Simulation summary

## gaseous TeO2(OH)2⁺, doublet, cation of: dihydroxodioxotellurium
ωB97X-D3(BJ) results
highest Hirshfeld spin population on one lone O on the central Te: 0.94
Hirshfeld spin population on each hydroxo ligand: 0.00

## gaseous TeO2(OH)2⁻, doublet, anion of: dihydroxodioxotellurium
ωB97X-D3(BJ) results
highest Hirshfeld spin population on one lone O on the central Te: 0.36
lowest Hirshfeld spin population on one hydroxo ligand: -0.01
highest Hirshfeld spin population on one hydroxo ligand: 0.18